First-principles data

LaPdO3 [Pnma], neutral O vacancy | r2SCAN with the RPA's correction | RPA-corrected oxygen vacancy formation energy 1.50 eV
BiAl(BO3)2 [R-3], neutral oxygen monovacancy | r2SCAN with the RPA's correction | RPA-corrected oxygen vacancy formation energy 6.10 eV